Calculated properties

trigonal Re₂SSe₂Te (#156) | MS2 | DOS within ~0.2 eV of EF 0.699 states/eV per atom | spin polarization around the Fermi energy 25.28 % | maximum spin magnetic moment on a single atom 0.401 μB
monoclinic Cr₂AlAs (#4) | rSCAN | DOS within ~0.2 eV of EF 0.800 states/eV per atom | spin polarization around the Fermi energy 16.32 % | maximum spin magnetic moment on a single atom 1.962 μB
monoclinic IrRhCo₂ (#8), [010] axis strained uniaxially by +1% | optB86b-vdW | DOS within ~0.2 eV of EF 1.452 states/eV per atom | average band velocity magnitude at EF 3.087 10⁵ m/s | spin polarization around the Fermi energy -6.50 % | maximum spin magnetic moment on a single atom 1.110 μB
tetragonal NbCo₂Al (#123) | DFT (r2SCAN) | DOS within ~0.2 eV of EF 0.346 states/eV per atom | average band velocity magnitude at EF 3.832 10⁵ m/s | spin polarization around the Fermi energy 85.98 % | Hill-averaged shear modulus GH 98.05 GPa | VRH Young's modulus 250.8 GPa | elastic constant C11 333.7 GPa
trigonal FeCoPd (#156) | AM05 | DOS within ~0.2 eV of EF 1.208 states/eV per atom | average band velocity magnitude at EF 2.355 10⁵ m/s | spin polarization around the Fermi energy -71.77 % | maximum spin magnetic moment on a single atom 2.692 μB
tetragonal Hf₂Ti₂VN₅ (#139), at p = 4 GPa | DFT-PBEsol | DOS within ~0.2 eV of EF 0.472 states/eV per atom
orthorhombic TaVP₂ (#25) | DFT-PBEsol | DOS within ~0.2 eV of EF 0.243 states/eV per atom
trigonal SnSeTe (#156) | SCAN | DOS within ~0.2 eV of EF 0.470 states/eV per atom | average band velocity magnitude at EF 7.110 10⁵ m/s